First-principles data

## Ca2ZnGa3Al4 [P-4m2]
r2SCAN results
bulk modulus: 65 GPa

## FeV3O8 [P-1, no. 2]
r2SCAN+U results
bulk modulus: 163 GPa

## Zn3(AsO4)2 [P21/c]
r2SCAN results
bulk modulus: 103 GPa

## Y6As2P3S [C2/m, no. 12]
r2SCAN results
bulk modulus: 89 GPa

## Sr2AuIn7 [P4mm, no. 99]
r2SCAN results
bulk modulus: 48 GPa

## Cu3Ag [P21/m, no. 11]
r2SCAN results
bulk modulus: 139 GPa

## ScCu4Al [F-43m, no. 216]
r2SCAN results
bulk modulus: 135 GPa

## Sn2TeSe [Pmc21, no. 26]
r2SCAN+rVV10 results
bulk modulus: 28 GPa

## Sm3(BO3)S3 [P-1, no. 2]
r2SCAN results
bulk modulus: 99 GPa

## YO(OH) [P21/m, no. 11]
r2SCAN results
bulk modulus: 116 GPa

## Eu2Mn5Al12 [R-3m, no. 166]
r2SCAN results
bulk modulus: 81 GPa

## Cs3HSe2O8 [C2/m]
r2SCAN results
bulk modulus: 22 GPa